Calculated properties

PBEsol on r2SCAN geometries gives Sn on B's site in HfB2 in P6/mmm (rich limits set by the pure elements or spontaneous vacancies, ignoring other compounds) (remark: not checked against measurements; may not be converged with the cell's size) a solution energy of Sn under Hf-rich conditions, relative to bulk Sn of 6.31 eV and a solution energy of Sn under B-rich conditions, relative to bulk Sn of 7.93 eV. HSE06-D3(BJ)//r2SCAN+rVV10 predicts that the etch step (*Ge)(*Si)GeCl2 + H(g) → (*Si)GeHCl2 + *Ge• (H• breaking the Ge-Ge back bond; once the site has reacted with 1 Cl2) on (2×1)-reconstructed Si₀.₅Ge₀.₅(100) surface with each dimer atom terminated by one chlorine atom (at a site with one Ge that starts bonded to Cl at 2.18, Cl at 2.27, Si at 2.44 and Ge at 2.52 Å, whose 2.52 Å bond breaks, 1.22 nm² cell) (remark: this method missed its lab check on barriers; includes the strain of a crowded layer; its electronic state is in doubt; one random arrangement of the alloy; other bonds change too; semilocal DFT tends to lower or remove radicals' barriers; the saddle may be that of another motion) has an activation barrier from an intermediate of 0.28 eV, a barrier height relative to the separated reactants of 0.09 eV, an E_a,rev of 1.86 eV and an E_a,overall (largest value of later-state energy minus earlier-state energy) of 0.28 eV. HSE06 hybrid DFT predicts that an As vacancy near the HfO₂/In-terminated InAs(001) interface (d = 1.9 Å from interface 1 on the InAs side, upper InAs (001) face with cation termination contacting HfO₂, 4×In coordination) (remark: one site in one model; one charge is only metastable; includes a wider rearrangement of the stack; not converged with the cell's size; this method missed its lab check) has an energy of the +1/-1 transition level relative to the valence-band edge of InAs of 0.67 eV, a distance below the InAs CBM of the Fermi level at which charge states +1 and -1 have equal formation energy of -0.42 eV, an ε(+1/-1) − E_VBM, a-HfO₂ of 3.15 eV, a (+1/-1) charge transition level below the CBM of amorphous HfO₂ of 2.40 eV, an energy of the 0/-1 transition level relative to the valence-band edge of InAs of 0.54 eV and a distance below the InAs CBM of the Fermi level at which charge states 0 and -1 have equal formation energy of -0.29 eV. RPBE on rescaled r2SCAN geometries predicts that Heᵢ in titanium aluminide (TiAl) in No. 123 (lowest-energy site, relative to He gas) (remark: not checked against measurements; run without spin, though r2SCAN would give the crystal moments) has a heat of solution without zero-point correction of 3.54 eV and a heat of solution with the ZPE correction calculated in r2SCAN of 3.66 eV. HSE06 ΔSCF predicts that an O atom (bonded to 1 H at 0.96 Å, 1 Zn at 2.11 Å and 2 In at 2.16 to 2.25 Å; bonded to the added H; 2.1 Å into the amorphous InGaZnO4 from the interface) at a Ga vacancy with added 3 H (charge 0; 3.0 Å into the amorphous InGaZnO4 from the interface) in a stack of amorphous SiO2 on amorphous InGaZnO4 (remark: atoms' shifts narrowly missed their lab check; one small model of the interface; includes a wider rearrangement of the stack; an unsure alignment; atoms move off their sites) has a ΔE_B(O 1s) referenced to the average line position inside the a-InGaZnO₄ layer without the defect of 1.77 eV. r2SCAN meta-GGA gives cubic diamond (Fd-3m) with 0.781% substitution of C by Sb (dopant density 1.4×10²¹ cm⁻³) (periodic dopants in the neutral charge state, lattice vectors of the r2SCAN-relaxed undoped host) (remark: the same calculation in HSE06 missed its lab check) a SOC-induced change in the optical effective mass (undoped host, rigid-band approximation, same electron concentration) of 0.0 %. ωB97M-V/SMD//B3LYP-D4 gives Hf–O bond cleavage in Hf(OH)₃-OHf(OH)₃ (a cluster model of HfO₂) by F⁻ in aqueous solution (2 additional explicit H₂O, etchant at 1 mol L⁻¹, path starting with binding of the new group at the metal center) (remark: this method missed its lab check; includes the metal's uptake of water; the metal may hold too few waters; forms with a further bridge, which can be much lower, were left out) an electronic energy of the reactant complex relative to the isolated reactants of -129.1 kJ/mol, a TS1 electronic energy relative to the free reactants (Hf-F bond forms) of -113.2 kJ/mol, an electronic energy of the first intermediate (bond intact, new non-water ligand on the metal) relative to the separated reactants of -187.5 kJ/mol, an electronic energy of the hydrogen-transfer transition state (TS2) referenced to the infinitely separated reactants of -125.4 kJ/mol, a second-intermediate electronic energy (bond not yet cleaved, incoming non-water group coordinated to the metal, zero at infinitely separated reactants) of -188.6 kJ/mol and an electronic energy of transition state 3, where the hafnium–oxygen bond breaks and hydrogen is transferred, relative to infinitely separated reactants of -134.3 kJ/mol. r2SCAN meta-GGA predicts that Si₃Ge (P-4m2) with a substitutional In concentration of 1.9×10²⁰/cm³ (0.521% of Si lattice sites) (ordered alloy, charge-neutral dopants repeated periodically, Si_2Ge_2-coordinated site, cell at the pristine-host r2SCAN lattice, site symmetry mm2 (C2v), spin-orbit omitted) (remark: the same calculation in HSE06 missed its lab check; another form is close in energy, and other methods may prefer it) has a calculated Δ(E_C − E_V) of the pristine host with the same density p of jellium-compensated holes of 0.004 eV, an optical effective mass m*_opt of the dopant-free host with as many holes and a uniform neutralizing background of 0.315 m₀ and an unscreened plasma energy of the pristine host with as many holes and a uniform compensating background charge of 0.908 eV.